DFT results

## Al₆CrZr (space group #123)
PET-OMat-S (machine-learned potential) results
shear modulus (Hill average): 83.18 GPa
Young's modulus (Hill average): 196.6 GPa
elastic constant C11: 193.2 GPa
elastic constant C12: 64.50 GPa
elastic constant C13: 50.02 GPa
elastic constant C33: 210.6 GPa

## Cu₂GeHgSe₂Te₂ (space group #38)
PET-MAD-S 1.6 (machine-learned potential) results
transverse speed of sound in a polycrystal: 1.814 km/s
elastic Debye temperature: 204.4 K

## Cs₂O (space group #166), cell parameters taken from Rb₂O
PBEsol results
bulk modulus: 14 GPa

## PdNi7Si8 (space group Cm)
MACE-MPA-0 (machine-learned potential) results
formation energy: -0.5 eV/atom

## BOSbV (space group #129), cell parameters taken from VBAsO
r2SCAN results
mean distance to the nearest neighbour: 2.164 Å
mean distance from the Sb site to its 4 nearest neighbours: 2.336 Å

## Nb10Sn7 (space group P-31m)
rev-vdW-DF2 results
density of states within about 0.4 eV of the Fermi level: 0.672 states/eV per atom

## O₈Sr₃V₂ (space group #166), +1.5% uniaxial strain parallel to [11̄00]
optB86b-vdW results
calculated smallest direct gap: 3.775 eV
measured: unstrained O8Sr3V2 (rhombohedral, R-3m): optical gap = 3.85 eV (fundamental absorption boundary, optical absorption)

## A15 AuV₃
optB86b-vdW results
remark: doubtful: it includes the strain energy of another functional's geometry
formation energy: -0.1 eV/atom

## Fe₂In₂Ir₂TiZr (space group #115), cell parameters taken from ZrTiFe₂Ir₂Al₂
PBEsol results
density of states within about 0.2 eV of the Fermi level: 0.214 states/eV per atom

## Sc4Pd4Cu4Ga2AlIn (space group I-42m)
PET-OMAD-S (machine-learned potential) results
shear modulus (Hill average): 36.08 GPa
Young's modulus (Hill average): 98.16 GPa
elastic constant C11: 145.6 GPa
elastic constant C12: 102.0 GPa
elastic constant C13: 104.2 GPa
elastic constant C33: 142.0 GPa

## Co₃Pu (space group #166), +0.5% equibiaxial strain in (0001)
PBEsol results
remark: doubtful
lattice constant a: 4.833 Å
lattice constant c: 23.86 Å
density: 13.03 g/cm³
mean distance to the nearest neighbour: 2.503 Å
shortest distance from Pu to its first shell of neighbours: 2.790 Å
longest distance from Pu to its first shell of neighbours: 3.353 Å
measured: unstrained Co3Pu (PuNi3 type, R-3m): a = 5.003, c = 24.42 Å

## Co₆Cu₂IrRu₆ (space group #8)
PBEsol results
remark: not the ground state; doubtful: two programs disagree under PBEsol
magnetic moment: 0.4 μB/atom